Q: What does hybrid DFT (HSE06) give for the (101) surface of Ca5Pd4Ag (P4/mmm) (13.7 Å film) (remark: doubtful: it includes the strain energy of another functional's geometry)?
A: The surface formation energy is 1.10 J m-2.

Q: What does hybrid DFT (HSE06) give for the (100) facet of tetragonal AuCuCs2I6 (I4/mmm, No. 139) (film thickness 12.1 Å)?
A: The surface formation energy is 0.06 J m-2.

Q: What does DFT-LDA give for the (100) surface of HfCoAs (Pnma) (9.6 Å film) (remark: doubtful: it includes the strain energy of another functional's geometry)?
A: The surface formation energy is 2.46 J m-2.

Q: What does r2SCAN+SOC give for the (110) facet of tetragonal AlAg2Pd2 (I4/mmm, No. 139) (film thickness 4.1 Å)?
A: The surface formation energy is 1.31 J m-2.

Task: estimate the DFT (r2SCAN) result for the (010) facet of orthorhombic TiBa2S3Se (Immm, No. 71) (film thickness 9.8 Å).
Answer: surface formation energy 0.41 J m-2

Task: estimate the hybrid DFT (HSE06) result for the (010) facet of orthorhombic TeO2 (Fdd2, No. 43) (film thickness 10.6 Å).
Answer: surface formation energy 0.42 J m-2

Task: estimate the DFT (PBEsol) result for the (110) facet of tetragonal CuRu2Sc3 (P4/mmm, No. 123) (film thickness 9.1 Å).
Answer: surface formation energy 1.90 J m-2

Q: What does BEEF-vdW give for the (0001) facet of trigonal In2Pd2Sc (P-3m1, No. 164) (film thickness 10.9 Å) (remark: doubtful: it includes the strain energy of another functional's geometry)?
A: The surface formation energy is 0.87 J m-2.

Task: estimate the DFT (PBEsol) result for the (110) facet of tetragonal BiAlPt2Zr2 (I-42d, No. 122) (film thickness 4.5 Å).
Answer: surface formation energy 1.66 J m-2

Q: What does hybrid DFT (HSE06) give for the (100) facet of monoclinic Ga6PAs5 (C2, No. 5) (film thickness 17.9 Å)?
A: The surface formation energy is 0.67 J m-2.

Q: What does r2SCAN+D3(BJ)-ATM give for the (010) facet of monoclinic Hg2Rb4O (C2/m, No. 12) (film thickness 4.2 Å)?
A: The surface formation energy is 0.21 J m-2.

Q: What does optB88-vdW give for the (10-10) surface of Y3RhIn2Al3 (P-62m) (18.5 Å film) (remark: doubtful: it includes the strain energy of another functional's geometry)?
A: The surface formation energy is 1.25 J m-2.

Q: What does hybrid DFT (HSE06) give for the (10-10) surface of Hf2N (P-3m1) (13.9 Å film) (remark: doubtful: it includes the strain energy of another functional's geometry)?
A: The surface formation energy is 2.77 J m-2.

Q: What does r2SCAN+SOC give for the (100) facet of orthorhombic HgBa2Sb2 (Cmc21, No. 36) (film thickness 4.9 Å) (remark: doubtful: it includes the strain energy of another functional's geometry)?
A: The surface formation energy is 0.53 J m-2.

Q: What does hybrid DFT (HSE06) give for the (110) surface of Hf5Rh4Zn (P4/mmm) (9.3 Å film) (remark: doubtful: it includes the strain energy of another functional's geometry)?
A: The surface formation energy is 1.55 J m-2.

Q: What does SOGGA give for the (11-20) facet of rhombohedral Sn4CuCo (R-3m, No. 166) (film thickness 4.4 Å) (remark: doubtful: it includes the strain energy of another functional's geometry)?
A: The surface formation energy is 0.92 J m-2.

Task: estimate the HISS result for the (110) facet of tetragonal GaRu4Sc5 (P4/mmm, No. 123) (film thickness 9.1 Å) (remark: doubtful: it includes the strain energy of another functional's geometry).
Answer: surface formation energy 2.03 J m-2

Q: What does PET-OMat-S (machine-learned potential) give for the (11-20) facet of trigonal Ga3BN2P2 (P3m1, No. 156) (film thickness 5.0 Å)?
A: The surface formation energy is 0.62 J m-2.

Task: estimate the DFT (PBEsol) result for the (111) facet of cubic Na (Im-3m, No. 229) (film thickness 9.6 Å).
Answer: surface formation energy 0.27 J m-2
Measurements on Na (bcc, Im-3m) find a mean surface energy of 0.273 J/m² (polycrystal, ultrasonic measurement).

Q: What does PET-OMat-S (machine-learned potential) give for the (110) facet of orthorhombic Sn4NiLa2 (Amm2, No. 38) (film thickness 6.4 Å)?
A: The surface formation energy is 0.71 J m-2.

Q: What does DFT (r2SCAN) give for the (010) surface of Hf5Zr2N2 (C2/m) (6.6 Å film)?
A: The surface formation energy is 1.74 J m-2.

Task: estimate the r2SCAN+rVV10 result for the (11-20) facet of rhombohedral YO (R-3m, No. 166) (film thickness 10.7 Å) (remark: doubtful: it includes the strain energy of another functional's geometry).
Answer: surface formation energy 1.20 J m-2

Task: estimate the HISS result for the (111) facet of cubic Mg2Ca6O (Fm-3m, No. 225) (film thickness 11.7 Å) (remark: doubtful: it includes the strain energy of another functional's geometry).
Answer: surface formation energy 0.61 J m-2

Task: estimate the rev-vdW-DF2 result for the (101) facet of ThCr2Si2-type Ru2BaAs2 (I4/mmm, No. 139) (film thickness 7.8 Å).
Answer: surface formation energy 1.38 J m-2

Task: estimate the DFT (r2SCAN) result for the (100) facet of tetragonal Cs2GeCl5Br (I4mm, No. 107) (film thickness 3.7 Å).
Answer: surface formation energy 0.14 J m-2

Task: estimate the SevenNet-l3i5 (machine-learned potential) result for the (11-20) facet of rhombohedral Al5P2As2Sb (R3m, No. 160) (film thickness 6.0 Å).
Answer: surface formation energy 0.69 J m-2

Q: What does PET-OMAD-S (machine-learned potential) give for the (001) surface of MgY2 (Cmcm) (8.1 Å film)?
A: The surface formation energy is 0.87 J m-2.

Q: What does DFT-LDA give for the (100) facet of orthorhombic ordered HgSe0.6Te0.4 (Imm2, No. 44) (film thickness 8.9 Å) (remark: doubtful: it includes the strain energy of another functional's geometry)?
A: The surface formation energy is 0.27 J m-2.

Q: What does mBEEF give for the (100) facet of tetragonal Ba2Ca2SbBiS (I4mm, No. 107) (film thickness 7.8 Å) (remark: doubtful: it includes the strain energy of another functional's geometry)?
A: The surface formation energy is 0.67 J m-2.

Q: What does DFT (r2SCAN) give for the (001) facet of orthorhombic Mo6WTa5 (Immm, No. 71) (film thickness 6.8 Å)?
A: The surface formation energy is 3.08 J m-2.

Q: What does DFT (r2SCAN) give for the (100) facet of tetragonal GaCuSr2O3S (P4/nmm, No. 129) (film thickness 5.8 Å)?
A: The surface formation energy is 1.01 J m-2.

Q: What does hybrid DFT (HSE06) give for the (010) facet of monoclinic CuSc2Ge2 (C2/m, No. 12) (film thickness 6.0 Å) (remark: doubtful: it includes the strain energy of another functional's geometry)?
A: The surface formation energy is 1.63 J m-2.